formula & space group & system & method & remark & substitutional energy [eV] \\
\hline
LaAgIn5 & P4/mmm & point defect Sr_La, substitution level 1/4 & PBEsol & - & 0.71 \\
Pt9Zn2Sn & P4/mmm & point defect Au_Pt (site 1 of 4), substitution level 1/18 & MACE-MPA-0 (machine-learned potential) & - & 0.55 \\
SrIn2P2 & R-3m & point defect Sn_P, substitution level 1/14 & r2SCAN & doubtful & 1.72 \\
ordered Si3.5Ge1.5C2 & P1 & point defect B_C (site 1 of 4), substitution level 1/8 & r2SCAN & doubtful: it includes the strain energy of another functional's geometry & -0.36 \\
Cs2Ba3Cu2Sb2S10 & P-1 & point defect P_S (site 1 of 5), substitution level 1/20 & SevenNet-0 (machine-learned potential) & - & 1.30 \\
Cu3Sn & P63/mmc & point defect Ta_Cu, substitution level 1/18 & HSE06 & doubtful & 1.46 \\
CuBiO2 & Immm & S substituting for O, 1 in 16 & HSE06 & doubtful: it includes the strain energy of another functional's geometry & 1.90 \\
chalcopyrite magnesium germanium arsenide & - & point defect Cu_Mg, substitution level 1/8 & PBEsol & - & 1.58 \\
delta-molybdenum mononitride & P63mc & point defect La_Mo (site 1 of 2), substitution level 1/16 & PBEsol & - & 2.41 \\
Ti2RuZn & P4/mmm & point defect Ga_Zn, substitution level 1/8 & r2SCAN & - & -0.55 \\
GaSe (gallium selenide) & P-6m2 & point defect Au_Se (site 2 of 2), substitution level 1/16 & LDA & doubtful: it includes the strain energy of another functional's geometry & 2.28 \\
Ga3AlAsSb3 & P1 & Ge substituting for Sb (site 2 of 3), 1 in 12 & PET-MAD-S 1.6 (machine-learned potential) & - & 0.58 \\
L12 VCo3 & - & point defect W_Co, substitution level 1/24 & r2SCAN & - & 0.96 \\
Co6BGe2 & P-62m & point defect Si_Ge, substitution level 1/6 & HSE06 & doubtful: it includes the strain energy of another functional's geometry & -1.00 \\
PdAg5 & Cmmm & Ni substituting for Pd, 1 in 6 & PBEsol & - & 0.97 \\
BeHg3Te4 & Amm2 & point defect Ag_Hg (site 2 of 2), substitution level 1/12 & HSE06 & - & 0.66 \\